Simulation summary

C8H10Br3Cu2NO2 (P-1) | r2SCAN+rVV10 | band-gap shift per unit pressure 64.3 meV/GPa | calculated V(dE_g/dV) -1.01 eV | calculated logarithmic volume derivative of the minimum direct bandgap -1.28 eV | bulk modulus of elasticity 15.7 GPa
BaSrZnP2 (Cmc21) | r2SCAN+rVV10 | band-gap shift per unit pressure -21.2 meV/GPa | calculated V(dE_g/dV) 1.01 eV | calculated logarithmic volume derivative of the minimum direct bandgap -2.14 eV | bulk modulus of elasticity 47.4 GPa
antifluorite dipotassium telluride | r2SCAN+rVV10 | band-gap shift per unit pressure 154 meV/GPa | calculated V(dE_g/dV) -2.34 eV | calculated logarithmic volume derivative of the minimum direct bandgap -2.74 eV | bulk modulus of elasticity 15.1 GPa
CoMoO3(SeO3)·H2O (P-1) | r2SCAN+U | band-gap shift per unit pressure -41.3 meV/GPa | calculated V(dE_g/dV) 2.21 eV | calculated logarithmic volume derivative of the minimum direct bandgap 2.28 eV | volume scaling exponent of the magnetic moment -0.02 | bulk modulus of elasticity 53.4 GPa
CrCa2F6 (P4_2/mnm) | r2SCAN+U | band-gap shift per unit pressure -4.3 meV/GPa | calculated V(dE_g/dV) 0.34 eV | calculated logarithmic volume derivative of the minimum direct bandgap 0.34 eV | volume scaling exponent of the magnetic moment 0.01 | bulk modulus of elasticity 79.4 GPa
Ag5Al2F12 (C2/m) | r²SCAN | band-gap shift per unit pressure 2.6 meV/GPa | calculated V(dE_g/dV) -0.14 eV | calculated logarithmic volume derivative of the minimum direct bandgap -0.31 eV | volume scaling exponent of the magnetic moment 0.33 | bulk modulus of elasticity 55.1 GPa
chromium tritelluride (P2_1/c) | r2SCAN+rVV10 | band-gap shift per unit pressure -140 meV/GPa | calculated V(dE_g/dV) 3.46 eV | calculated logarithmic volume derivative of the minimum direct bandgap 3.06 eV | volume scaling exponent of the magnetic moment 0.32 | bulk modulus of elasticity 24.6 GPa
Rb2HAsO4·2H2O (P2_1/c) | r²SCAN | band-gap shift per unit pressure 134 meV/GPa | calculated V(dE_g/dV) -3.38 eV | calculated logarithmic volume derivative of the minimum direct bandgap -3.75 eV | bulk modulus of elasticity 25.2 GPa
K2RuONBr5 (Pnma) | r2SCAN+rVV10 | band-gap shift per unit pressure -5.7 meV/GPa | calculated V(dE_g/dV) 0.10 eV | calculated logarithmic volume derivative of the minimum direct bandgap 0.08 eV | bulk modulus of elasticity 17.6 GPa
Hf2Na5F13 (C2/m) | r²SCAN | band-gap shift per unit pressure 68.6 meV/GPa | calculated V(dE_g/dV) -3.57 eV | calculated logarithmic volume derivative of the minimum direct bandgap -3.61 eV | bulk modulus of elasticity 52.0 GPa
thenardite-type cadmium orthosilicate | r²SCAN | band-gap shift per unit pressure 28.1 meV/GPa | calculated V(dE_g/dV) -3.46 eV | calculated logarithmic volume derivative of the minimum direct bandgap -3.64 eV | bulk modulus of elasticity 123 GPa; vs experiment: bulk modulus = 119.5 GPa (thenardite structure, high-pressure structure refinement)
CsLi2N3H6 (Cmcm) | r2SCAN+rVV10 | band-gap shift per unit pressure 144 meV/GPa | calculated V(dE_g/dV) -3.37 eV | calculated logarithmic volume derivative of the minimum direct bandgap -3.37 eV | bulk modulus of elasticity 23.4 GPa
RhSr2BaO6 (P2_1/c) | r²SCAN | band-gap shift per unit pressure 2.5 meV/GPa | calculated V(dE_g/dV) -0.24 eV | calculated logarithmic volume derivative of the minimum direct bandgap -0.49 eV | volume scaling exponent of the magnetic moment 0.11 | bulk modulus of elasticity 94.4 GPa
Na2(H2SeO3)(SeO4)·H2O (Cmc2_1) | r²SCAN | band-gap shift per unit pressure 2.7 meV/GPa | calculated V(dE_g/dV) -0.08 eV | calculated logarithmic volume derivative of the minimum direct bandgap -0.05 eV | bulk modulus of elasticity 30.7 GPa
zinc tetraphosphide (P4_12_12) | r²SCAN | band-gap shift per unit pressure -57.0 meV/GPa | calculated V(dE_g/dV) 4.04 eV | calculated logarithmic volume derivative of the minimum direct bandgap 2.26 eV | bulk modulus of elasticity 71.0 GPa
CrSrP2O7 (P2_1/c) | r2SCAN+U | band-gap shift per unit pressure 18.3 meV/GPa | calculated V(dE_g/dV) -1.22 eV | calculated logarithmic volume derivative of the minimum direct bandgap -1.21 eV | volume scaling exponent of the magnetic moment 0.04 | bulk modulus of elasticity 66.7 GPa